{"formula": "TS1 for Ga–N bond cleavage in GaCl2(H2O)-NHGa(OH)2(H2O) (GaN cluster model) by aqueous HF2⁻", "case": "3 further explicit waters, etchant at 1 mol/L, a path on which the metal first binds the new group; at this point: Ga-F forms", "xc": "B3LYP-D4/C-PCM", "Ga-N bond distance (bond to the leaving group) [angstrom]": 1.960, "modulus of the imaginary frequency ωi [cm-1]": 75, "interatomic distance r(Ga-F) for the developing bond [angstrom]": 2.670, "bond angle between the attacking and departing groups [degrees]": 72}
{"formula": "m-ZrO2", "case": "defect pair of a Ge substitutional on Zr and an Al substitutional on Zr, charge -1", "xc": "r2SCAN", "atoms-in-molecules (AIM) charge of one oxygen atom 1.2 Å from the defect's center [e]": -1.41, "atoms-in-molecules (AIM) charge of one oxygen atom 2.0 Å from the defect's center [e]": -1.40, "atoms-in-molecules (AIM) charge of one oxygen atom 2.1 Å from the defect's center [e]": -1.29, "atoms-in-molecules (AIM) charge of one oxygen atom 2.3 Å from the defect's center [e]": -1.30, "atoms-in-molecules (AIM) charge of one oxygen atom 2.7 Å from the defect's center [e]": -1.32, "atoms-in-molecules (AIM) charge of one oxygen atom 2.8 Å from the defect's center [e]": -1.34}
{"formula": "second transition state in the aqueous cleavage of the Si-N bond of Si(CH3)2(NH2)-NHSiH3 (a cluster model of SiCN) by HF with HCl", "case": "3 further explicit waters, etchant at 1 mol/L, its parts already together, associative path; at this point: H transfer", "xc": "B3LYP-D4/C-PCM", "Si-N bond distance (bond to the leaving group) [angstrom]": 1.818, "modulus of the imaginary frequency ωi [cm-1]": 844}
{"formula": "(CH3)3CNH2* → CH3C(CH2)(CH3)NH2* + H* on Mo(110) precovered with 3.6 N(CH3)2/nm²", "case": "1.12 nm² cell", "xc": "harmonic transition-state theory on RPBE//rev-vdW-DF2", "remark": "the layer rearranges into a higher form than its reference, and a lower one may exist; may be too fast, as any rise to the separated fragments isn't counted; the reactant is unbound in this method, so this means little", "log₁₀ of the forward rate constant kf (s⁻¹) at 200 °C": 2.2, "log₁₀ of the forward rate constant kf (s⁻¹) at 300 °C": 4.0, "log₁₀ of the forward rate constant kf (s⁻¹) at 400 °C": 5.2}
{"formula": "NH adsorbed on Rh(211) precovered with 9.4 NH per nm²", "case": "1.07 nm² cell", "xc": "rev-vdW-DF2", "closest N(ads)–Rh(surf) contact [angstrom]": 1.94, "adsorbate N–H bond length [angstrom]": 1.04}
{"formula": "aqueous oxidation of the Si-H bond of SiH-H on an edge of a ten-atom cage cut from silicon and capped with H, as on a (100) face (a cluster model of silicon) by peracetic acid with HF", "case": "3 further explicit waters, etchant at 1 mol/L, its parts already together, one-step oxidation", "xc": "PBE0-D3(BJ)/SMD//B3LYP-D4", "remark": "this method missed its lab check", "overall free-energy barrier ΔG‡ (25 °C, largest climb from the reactants or any earlier minimum) [kJ mol⁻¹]": 110.2, "base-10 logarithm of the per-bond Eyring rate in s⁻¹ at 25 °C and a pre-associated etchant concentration of 1 mol L⁻¹": -6.5}
{"formula": "Zr", "sg": "P63/mmc", "case": "interstitial B, most stable site, B next to 6 Zr, B taken from B2H6 with release of H2", "xc": "r2SCAN+rVV10 on rescaled r2SCAN geometries", "remark": "the same calculation in r2SCAN missed its lab check on heats of solution", "E_sol (no ZPE) [eV]": -0.57, "dissolution energy with r2SCAN zero-point correction [eV]": -0.92}
{"formula": "corundum (Al2O3)", "case": "defect pair of a Si substitutional on Al and a Mg substitutional on Al, charge 0", "xc": "r2SCAN", "remark": "such values missed their lab check", "initial-state O 1s BE shift vs. the perfect crystal (avg. of 3 atoms, 1.5 Å from defect center) [eV]": 0.14, "oxygen 1s initial-state chemical shift in binding energy, referenced to the perfect lattice and averaged over the 3 atoms in the lower-valued of 2 distinct sets lying 2.7 Å from the centre of the defect [eV]": -0.61, "average initial-state O 1s core-level shift (CLS, binding-energy scale) from pristine bulk for 3 atoms in the shell 2.7 Å from the defect center, higher in value of the shell's 2 environments [eV]": 0.49, "initial-state O 1s BE shift vs. the perfect crystal (avg. of 2 atoms, 4.6 Å from defect center) [eV]": -0.18}
{"formula": "cubic AlN", "sg": "F-43m", "case": "in shear on (111) along [1-10], other stresses relaxed", "xc": "r2SCAN", "d(Al–N) of the most stretched bond at shear strain γ = 17.5% [angstrom]": 1.904, "d(Al–N) of the most stretched bond at shear strain γ = 21% [angstrom]": 1.909, "d(Al–N) of the most stretched bond at shear strain γ = 24.5% [angstrom]": 1.914, "d(Al–N) of the most stretched bond at shear strain γ = 28% [angstrom]": 1.919, "d(Al–N) of the most stretched bond at shear strain γ = 30.2% [angstrom]": 1.922, "d(Al–N) of the most stretched bond at shear strain γ = 31.5% [angstrom]": 1.923}
{"formula": "cubic TiN (375) surface", "sg": "Fm-3m", "case": "unreconstructed, vicinal to Ti-ended (111), second lowest-energy edge termination in PBEsol at midway chemical potentials, whose least coordinated atom is Ti with 2 neighbours, stoichiometric", "xc": "RPBE on rescaled PBEsol geometries", "remark": "not checked against measurements", "surface energy (chemical potentials midway between the pure elements' limits) [J/m^2]": 3.2}
{"formula": "a-InGaZnO4 (6.9 OH/nm²)", "case": "band of the symmetric C-H stretch of CH3 bonded to C (3 modes per cell) at the reacting site before the step O-SiH2(NHtBu)* + H2O → O-SiH2(OH)* + tBuNH2 (earlier: SiH2(NHtBu)2 binds at O-H and loses NHtBu as tBuNH2), 1.2 nm² cell", "xc": "r2SCAN+rVV10", "remark": "such values missed their lab check in r2SCAN+rVV10; one small patch, and a learned potential made the glass", "ν̃_harm of the band's lowest-wavenumber component [cm-1]": 2981, "highest harmonic frequency in the band [cm-1]": 3021, "vibrational wavenumber (harmonic, probing field normal to the surface) [cm-1]": 3014, "band position (harmonic, electric vector parallel to the surface) [cm-1]": 2989}
{"formula": "reconstructed variant of F-bearing amorphous HfO2", "case": "recoil ejection of HfF from the surface, kick along the outward normal to the group HfF as a whole with ligands that it shared with its neighbours, which has 4 Hf-O, 2 Hf-F and 1 F-Hf bonds to the surface and whose Hf lies 3.49 Å below the highest atom, 1.19 nm² cell at 0 K", "xc": "HSE06 on r2SCAN geometries", "remark": "not checked against measurements; a learned potential made the glass", "ΔE for removal of neutral HfF to infinity (all atoms frozen) [eV]": 21.65}